Simulation summary

## hydroxylated m-HfO₂(1̄11) slab with 2.3 singly coordinated and 2.3 bridge-bonded OH groups per nm² of surface, surface Hf atom (bonded to 6 O, and to Cl of the adsorbate; 1.6 Å below the adsorbate-free surface's top heavy atom; one of 2 alike) beside intact adsorbed HfCl4, surface coverage 0.76 nm⁻²
r²SCAN ΔSCF on r²SCAN+rVV10 geometries results
remark: its lab check passed, but had no case like this; partly dissociated, with a bond stretched by over 18%; its calibration, in a metal, may not carry over; at best metastable, as a reacted form is lower; a bond of the surface opens; less sure for a transition metal in a compound
core-level Hf 4f7/2 binding energy (from the vacuum level of the adsorbate-free surface, calibrated to one measured line): 21.51 eV